Computed values

ωB97X-D3(BJ) gives the entrance-channel complex of the gas-phase TaF5 + In(CH3)3 → Ta(CH3)F4 + In(CH3)2F exchange reaction (singlet) a d(In–F) for the bond formed by the reaction of 2.62 Å and a Mayer bond order for the indium–fluorine bond established in the course of the reaction of 0.06.
ωB97X-D3(BJ) predicts that the product complex of the gas-phase ligand exchange HfF4 + In(CH3)3 → Hf(CH3)F3 + In(CH3)2F (singlet) has a d(In–F) for the bond formed by the reaction of 2.19 Å and a Mayer bond order for the indium–fluorine bond established in the course of the reaction of 0.29.